First-principles data

According to r2SCAN + SOC, C12H8CdN8S2 (P-1) has a spin splitting ΔEVB of 0.00 meV, a valence-band spin-splitting strength αv of 0.00 eV Å, a conduction-electron spin splitting of 0.00 meV and a CB spin-splitting coefficient α of 0.00 eV Å.
According to r2SCAN+rVV10, MnSe5 (P2/m) has an effective hole mass for density of states calculations of 2.7 m_0, a VB effective density of states at 300 K of 1.1e+20 cm^-3 and an energy separation to the next valence band of the same spin of 0.00 eV.
At the r²SCAN level, Mg2Pt2Zn3 (C2/m) shows a resistivity × MFP, worst axis of 13.5 ×10⁻¹⁶ Ω m².
At the r²SCAN level, YHf3Fe8 (R3m) shows a density of states at the Fermi level of 0.52 per eV per atom.
According to r²SCAN, Y2CuAl8 (P4/mmm) (remark: metallic, and in good metals electrons carry most of the heat) has a B/G ratio of 1.42, a P-wave velocity VP of 6.50 km/s, a shear wave velocity of 3.92 km/s, a vm of 4.33 km/s, a θD of 490 K and a minimum lattice thermal conductivity κ_min of 1.2 W m⁻¹ K⁻¹.
At the r2SCAN+rVV10 level, CsVS3 (P-1) shows an electron m* at 2° relative to the a axis of 2.4 m_0, an effective electron mass along a direction 19° from [010] of 15 m_0 and an electron effective mass along a direction 10° from the reciprocal axis c* of 40 m_0.
At the r²SCAN level, BaCu2O2 (I41/amd) shows an in-plane (ab) hole effective mass of 4.3 m_0 and a hole effective mass along [001] of 0.73 m_0.
According to r²SCAN, LaNiCuGaSn (P4/nmm) has an interband contribution to ε2 at 0.5 eV of 64, an interband contribution to ε2 at 0.75 eV of 33, an interband contribution to ε2 at 1 eV of 29, an interband contribution to ε2 at 1.25 eV of 24, an interband contribution to ε2 at 1.5 eV of 18 and an interband contribution to ε2 at 2 eV of 12.
According to r2SCAN+rVV10, Ti2IrTe6 (C2/m) (remark: metallic, and in good metals electrons carry most of the heat) has a B/G ratio of 1.82, a P-wave velocity VP of 2.74 km/s, a shear wave velocity of 1.54 km/s, a vm of 1.71 km/s, a θD of 170 K and a minimum lattice thermal conductivity κ_min of 0.36 W m⁻¹ K⁻¹.
According to r²SCAN, GaMo4Te4S4 (F-43m) has a mean Bader basin volume V_Bader of Ga of 16.9 Å³, a mean Bader basin volume V_Bader of Mo of 14.3 Å³, a mean Bader basin volume V_Bader of Te of 31.6 Å³ and a mean Bader basin volume V_Bader of S of 25.6 Å³.
At the r²SCAN level, Cu2PtGa (Pmmn) shows a plasma energy ħω_p of 6.60 eV, a Fermi-surface rms average of vF of 8.75 ×10⁵ m/s, a ρλ of 10.3 ×10⁻¹⁶ Ω m², a smallest intraband plasma frequency of 5.71 eV, an ωp,max of 7.57 eV and a resistivity–mean free path product along the best axis of 7.85 ×10⁻¹⁶ Ω m².
According to r²SCAN, Cr4Co8Al3Ge (R-3m) has a resistivity × MFP, worst axis of 25.6 ×10⁻¹⁶ Ω m² and a transport spin polarization Pt of 100 %.